We ran r2SCAN+rVV10 on one Cl2 molecule in low-density SiO2 glass (at one cell's lowest site, centred 3.65 Å from the nearest atom of the undisturbed glass, closest contact Cl to O 2.79 Å, at rest) (remark: the glass is a bond-switching model) and found that its sum of the net Bader charges of the molecule's atoms is -0.02 e, its bond length of the molecule is 1.991 angstrom, its largest single-atom displacement of the glass network is 0.02 angstrom and its host strain energy is 0.01 eV.

We ran r2SCAN+rVV10 on one HCl molecule in amorphous porous organosilicate (SiCOH) with a 2:3 molar ratio of methyl groups to silicon (Si27C18O45H54 structural model) (at one cell's bottleneck, centred 3.03 Å from the nearest atom of the undisturbed glass, closest contact H to H 2.36 Å, at the transition state) (remark: the glass is a bond-switching model; the gas only turns or shifts at the saddle; the top is approximate, as no saddle converged) and found that its sum of the net Bader charges of the molecule's atoms is 0.01 e, its bond length of the molecule is 1.280 angstrom, its largest single-atom displacement of the glass network is 0.14 angstrom and its host strain energy is 0.01 eV.

We ran r2SCAN+rVV10 on one NH3 molecule in bridged organosilica glass (SiCOH) with 25% CH2 and 75% O bridges (simulated as Si32C16O48H32) (at one cell's bottleneck, in a ring of 9 Si, 3 C and 6 O atoms, centred 2.07 Å from the nearest atom of the undisturbed glass, closest contact H to O 1.94 Å, at the transition state) (remark: the glass is a bond-switching model) and found that its sum of the net Bader charges of the molecule's atoms is 0.02 e, its bond length (maximum over the molecule's bonds) is 1.017 angstrom, its largest single-atom displacement of the glass network is 0.94 angstrom and its host strain energy is 0.49 eV.

We ran r2SCAN+rVV10 on one H2 molecule in a-C:H with a hydrogen content of 36 at.% (simulation cell C96H54) (at one cell's lowest site, centred 2.67 Å from the nearest atom of the undisturbed glass, closest contact H to H 2.69 Å, at rest) (remark: the glass is a bond-switching model) and found that its sum of the net Bader charges of the molecule's atoms is -0.01 e, its bond length of the molecule is 0.749 angstrom, its largest single-atom displacement of the glass network is 0.01 angstrom and its host strain energy is 0.00 eV.